Calculated properties

In5Bi3 (space group I4/mcm, No. 140), -1% uniaxial strain along [110] / PET-OMAD-S (machine-learned potential) / volume: 28 Å³/atom
MnFe4 (space group I4/mmm, No. 139), -1% biaxial strain in the (001) plane / GGA-PBE (remark: doubtful) / density of states within about 0.2 eV of the Fermi level: 0.916 states/eV per atom / spin polarisation near the Fermi level: 10.41 % / largest spin moment on one atom: 2.323 μB / energy relative to the unstrained cell: 2.164 meV/atom / mean in-plane stress, positive in tension: -3.737 GPa
RbAgO (space group P4/nmm, No. 129) / LDA / formation energy: -0.4 eV/atom
WMoSe2Te2 (space group P3m1, No. 156) / HSE / calculated smallest direct gap: 1.430 eV
BaSrTi2O6 (space group Imm2) / MS2 (remark: doubtful: it includes the strain energy of another functional's geometry) / formation energy: -3.3 eV/atom
HfTi2GeO8 (space group Pmm2, No. 25) / MACE-MPA-0 (machine-learned potential) / volume: 12 Å³/atom
CoCuSi4 (space group R-3m, No. 166), at 4 GPa / PET-OMAD-S (machine-learned potential) / volume: 13 Å³/atom
Pb2SSe (space group R-3m, No. 166), started as Cm / GGA-PBE / formation energy: -0.6 eV/atom
Fe3Co2Ni (space group Cmmm, No. 65), +0.75% biaxial strain in the (010) plane / MACE-MPA-0 (machine-learned potential) / volume: 12 Å³/atom
Mg4PbSiO8 (space group F-43m, No. 216), +3% biaxial strain in the (111) plane / GGA-PBE / electron effective mass: 0.24 m_e
In2Ga2AlAs5 (space group R3m) / PET-OMat-S (machine-learned potential) / volume: 26 Å³/atom
GeSi2 (space group P3m1, No. 156), -0.8% biaxial strain in the (11-20) plane / PET-OMAD-S (machine-learned potential) / energy relative to the unstrained cell: 1.396 meV/atom / mean in-plane stress, positive in tension: -1.354 GPa
ZnSiO3 (space group C2/m, No. 12) / PBE+D3(BJ) / density: 4.555 g/cm³ / mean distance to the nearest neighbour: 1.787 Å / lattice constant a: 14.54 Å / lattice constant b: 2.774 Å / lattice constant c: 5.238 Å / β of the conventional cell: 102.6 ° [lab value: ZnSiO3 (ilmenite, R-3): density 5.253 g/cm³ (X-ray density, powder X-ray diffraction)]
TiTa5Pt6 (space group P2/m), at 12 GPa / r²SCAN / density of states within about 0.4 eV of the Fermi level: 0.550 states/eV per atom
AsNbO4 (space group P-1, No. 2) / GGA-PBEsol (remark: without LO-TO splitting) / highest zone-center phonon: 904 cm-1
Na4Tl2CSe (space group R-3m, No. 166) / GGA-PBE / formation energy: 0.2 eV/atom
Y3AlO6 (space group Cm, No. 8), +2.4% biaxial strain in the (001) plane / GGA-PBEsol (remark: doubtful) / hole mass (harmonic mean over directions): 3.362 m_e
PbAl2TiO6 (space group P4/mmm, No. 123), at 2.5 GPa / GGA-PBE / lattice constant a: 3.693 Å / lattice constant c: 7.430 Å / density: 6.636 g/cm³ / mean distance to the nearest neighbour: 1.979 Å / shortest distance from Pb to its first shell of neighbours: 2.612 Å / longest distance from Pb to its first shell of neighbours: 2.826 Å
ScIn2GaO6 (space group P-6m2, No. 187) / PET-OMat-S (machine-learned potential) / volume: 13 Å³/atom
YIn2GaO6 (space group R3, No. 146), on the lattice of ScIn2GaO6 / GGA-PBE / mean distance to the nearest neighbour: 2.046 Å / mean distance from the Y site to its 6 nearest neighbours: 2.269 Å
PbZnTe2 (space group P-6m2, No. 187) / LDA (remark: doubtful: it includes the strain energy of another functional's geometry) / formation energy: -0.1 eV/atom
W4Se5Te3 (space group P3m1, No. 156), -1.5% biaxial strain in the (0001) plane / PBE+D3(BJ) / calculated smallest direct gap: 0.808 eV
TiSiN2O (space group P2_1, No. 4), +3% biaxial strain in the (001) plane / r²SCAN / energy relative to the unstrained cell: 14.20 meV/atom / mean in-plane stress, positive in tension: 5.657 GPa
CuPt-ordered GaAlAs2, +2% biaxial strain in the (0001) plane / PBE+D3(BJ) / volume: 24 Å³/atom
Hf7ZrN8 (space group P-6m2, No. 187), +1% biaxial strain in the (10-10) plane / MACE-MPA-0 (machine-learned potential) / energy relative to the unstrained cell: 3.895 meV/atom / mean in-plane stress, positive in tension: 5.206 GPa
InAlPAs (space group Pmm2, No. 25) / GGA-PBE / calculated smallest direct gap: 1.092 eV
Eu4IrTl (space group F-43m) / PBE+U / lattice constant a: 14.68 Å
PbSnSSe (space group Pmm2, No. 25), +4.5% shear strain between [010] and [100] / GGA-PBE / energy relative to the unstrained cell: 2.875 meV/atom / shear stress: 0.726 GPa
wurtzite CdTe (space group P6_3mc, No. 186) / r²SCAN / electron effective mass: 0.09 m_e [lab value: CdTe (zincblende, F-43m): electron mass 0.11 m_e (300 K)]
BaSrHfTiO6 (space group P4/nmm, No. 129) / GGA-PBEsol (remark: doubtful) / hole mass (harmonic mean over directions): 1.288 m_e
SnGePb6 (space group P-42m, No. 111), +1.5% biaxial strain in the (001) plane / PET-MAD-S 1.6 (machine-learned potential) / energy relative to the unstrained cell: 2.198 meV/atom / mean in-plane stress, positive in tension: 0.606 GPa
Cd3Br4Cl2 (space group P-1), -1.2% biaxial strain in the (100) plane / r²SCAN (remark: doubtful) / hole mass (harmonic mean over directions): 1.193 m_e